Q: What does r2SCAN+SOC give for AlB2-type vanadium diboride [P6/mmm, no. 191]?
A: The density of states N(E) averaged over approximately EF ± 0.4 eV is 0.371 states/eV per atom.

Q: What does r2SCAN meta-GGA give for a neutral antimony vacancy (VSb) in Fe5Sb4 [I4/m, no. 87] (27-site supercell)?
A: The density of states N(E) averaged over approximately EF ± 0.4 eV is 0.571 states/eV per atom, the spin polarisation in the vicinity of the Fermi level is -22.20 %, the total magnetic moment per cell is 39.17 μB and the largest single-site spin moment (m_max) is 2.872 μB.

Task: estimate the DFT (PBEsol) result for aluminum incorporated on the germanium sublattice (Al(Ge)) (6-fold site) in V10Ge7 [P-31m, no. 162] (14.3% Al doping).
Answer: density of states N(E) averaged over approximately EF ± 0.4 eV 0.774 states/eV per atom

Task: estimate the HSEsol result for a neutral sulfur self-interstitial (S(i)) in Rh3S8 [R-3, no. 148] (33-site supercell).
Answer: density of states N(E) averaged over approximately EF ± 0.4 eV 0.264 states/eV per atom

Task: estimate the r2SCAN+SOC result for NiAs-type CuSn.
Answer: density of states N(E) averaged over approximately EF ± 0.4 eV 0.319 states/eV per atom

Q: What does DFT (PBEsol) give for platinum incorporated on the rhodium sublattice (PtRh) in RhIr4Nb5 [P4/mmm, no. 123] (1/4 substitution)?
A: The density of states N(E) averaged over approximately EF ± 0.4 eV is 0.793 states/eV per atom.

Task: estimate the MS-PBEl result for oxygen incorporated on the selenium sublattice (OSe) (site 2 of 2) in 4H(b)-tantalum diselenide (1/24 substitution).
Answer: density of states N(E) averaged over approximately EF ± 0.4 eV 0.530 states/eV per atom

Q: What does DFT (PBEsol) give for neutral antisite selenium on the tin sublattice (SeSn) in a sheet of SnMnSe4 (36-site supercell)?
A: The density of states N(E) averaged over approximately EF ± 0.4 eV is 0.318 states/eV per atom, the spin polarisation in the vicinity of the Fermi level is -14.34 %, the total magnetic moment per cell is 16.55 μB and the largest single-site spin moment (m_max) is 2.812 μB.

Task: estimate the HSE12s result for a neutral tantalum self-interstitial (Ta(i)) in InNbTaC [P-6m2, no. 187] (32-site supercell).
Answer: density of states N(E) averaged over approximately EF ± 0.4 eV 0.344 states/eV per atom

Q: What does r2SCAN meta-GGA give for silicon incorporated on the aluminum sublattice (SiAl) (site 2 of 2) in Al4Zr8CN3 [P-3m1, no. 164] (1/12 substitution)?
A: The density of states N(E) averaged over approximately EF ± 0.4 eV is 0.358 states/eV per atom.

Q: What does DFT (PBEsol) give for tin incorporated on the antimony sublattice (SnSb) in ordered AlAs0.5Sb0.5 [R-3m, no. 166] (1/13 substitution)?
A: The density of states N(E) averaged over approximately EF ± 0.4 eV is 0.344 states/eV per atom.

Task: estimate the DFT-LDA result for platinum incorporated on the nickel sublattice (PtNi) in NiMnP [P-62m, no. 189] (16.7% Pt doping).
Answer: density of states N(E) averaged over approximately EF ± 0.4 eV 0.704 states/eV per atom, spin polarisation in the vicinity of the Fermi level -41.71 %, total magnetic moment per cell 13.03 μB and largest single-site spin moment (m_max) 2.187 μB

Q: What does HSE06 hybrid DFT give for neutral antisite silver on the platinum sublattice (AgPt) (site 4 of 4) in AgPt9Y2 [P4/mmm, no. 123] (24-site supercell)?
A: The density of states N(E) averaged over approximately EF ± 0.4 eV is 0.567 states/eV per atom.

Task: estimate the HSEsol result for neutral oxygen in an interstitial position (O(i)) in InAu6Mg [P-6m2, no. 187] (24-site supercell).
Answer: density of states N(E) averaged over approximately EF ± 0.4 eV 0.226 states/eV per atom

Q: What does DFT-LDA give for IrSr2BaO6 [C2/m, no. 12]?
A: The density of states N(E) averaged over approximately EF ± 0.4 eV is 0.526 states/eV per atom, the spin polarisation in the vicinity of the Fermi level is 9.58 % and the largest single-site spin moment (m_max) is 0.984 μB.

Q: What does r2SCAN meta-GGA give for BiSn2Au3 [P21/m, no. 11]?
A: The density of states N(E) averaged over approximately EF ± 0.4 eV is 0.413 states/eV per atom.

Q: What does r2SCAN meta-GGA give for Pt14MoV [P4/mmm, no. 123]?
A: The density of states N(E) averaged over approximately EF ± 0.4 eV is 0.972 states/eV per atom, the spin polarisation in the vicinity of the Fermi level is 13.27 % and the largest single-site spin moment (m_max) is 1.453 μB.

Q: What does r2SCAN+SOC give for Ta substituting for Mo (next to 2 Mo, 8 Pt and 2 W) in WMoPt2 [Pm] (1 in 8)?
A: The density of states N(E) averaged over approximately EF ± 0.4 eV is 0.734 states/eV per atom.

Task: estimate the mBEEF result for phosphorus incorporated on the carbon sublattice (PC) (site 1 of 8) in NbSi3C4 [Pm, no. 6] (1/16 substitution).
Answer: density of states N(E) averaged over approximately EF ± 0.4 eV 0.181 states/eV per atom

Task: estimate the r2SCAN meta-GGA result for neutral hydrogen in an interstitial position (H(i)) in Ga3Zn4CuLa2 [P-4m2, no. 115] (30-site supercell).
Answer: density of states N(E) averaged over approximately EF ± 0.4 eV 0.369 states/eV per atom

Q: What does r2SCAN+rVV10 give for AlNiHf4 [P4/mcc, no. 124]?
A: The density of states N(E) averaged over approximately EF ± 0.4 eV is 1.107 states/eV per atom.

Task: estimate the DFT-LDA result for cadmium incorporated on the tin sublattice (CdSn) in SnCu2 [P4/nmm, no. 129] (1/8 substitution).
Answer: density of states N(E) averaged over approximately EF ± 0.4 eV 0.324 states/eV per atom

Task: estimate the AM05 result for Ni12Mn3Ta [P4/mmm, no. 123].
Answer: density of states N(E) averaged over approximately EF ± 0.4 eV 0.950 states/eV per atom, spin polarisation in the vicinity of the Fermi level 22.59 % and largest single-site spin moment (m_max) 3.245 μB

Task: estimate the DFT (PBEsol) result for Zn substituting for Tl in DyTl3 [Pm-3m] (1 in 24) (remark: doubtful).
Answer: density of states N(E) averaged over approximately EF ± 0.4 eV 1.488 states/eV per atom and total magnetic moment per cell 36.76 μB

Q: What does DFT (PBEsol) give for Al5Cr2Hf [C2/m, no. 12]?
A: The density of states N(E) averaged over approximately EF ± 0.4 eV is 0.620 states/eV per atom.

Task: estimate the HSE06 hybrid DFT result for titanium incorporated on the aluminum sublattice (TiAl) (next to 6 Al and 8 Ru) in Al3Ru2 [I4/mmm, no. 139] (1/15 substitution).
Answer: density of states N(E) averaged over approximately EF ± 0.4 eV 0.213 states/eV per atom

Task: estimate the MVS result for arsenic incorporated on the nitrogen sublattice (AsN) (site 3 of 4) in ordered In2.5Ga0.5N2Sb [Cm, no. 8] (8.33% As doping).
Answer: density of states N(E) averaged over approximately EF ± 0.4 eV 0.077 states/eV per atom

Task: estimate the DFT-LDA result for Ti3Pd5 [Ibam].
Answer: density of states N(E) averaged over approximately EF ± 0.4 eV 0.815 states/eV per atom

Task: estimate the r2SCAN+SOC result for antimony incorporated on the tin sublattice (SbSn) (site 5 of 7) in ordered Sn0.4375Ge0.375Si0.1875 [P3m1, no. 156] (1/21 substitution).
Answer: density of states N(E) averaged over approximately EF ± 0.4 eV 0.180 states/eV per atom

Q: What does vdW-DF-cx give for cobalt(II) telluride (CoTe) [P4/nmm, no. 129]?
A: The density of states N(E) averaged over approximately EF ± 0.4 eV is 0.979 states/eV per atom.

Q: What does r2SCAN+rVV10 give for Mo substituting for Ge in L12 Ni3Ge [Pm-3m] (1 in 8)?
A: The density of states N(E) averaged over approximately EF ± 0.4 eV is 0.609 states/eV per atom.

Q: What does TASK give for neutral antisite tin on the gold sublattice (SnAu) in SnAuZr6 [Pm-3, no. 200] (32-site supercell)?
A: The density of states N(E) averaged over approximately EF ± 0.4 eV is 0.771 states/eV per atom.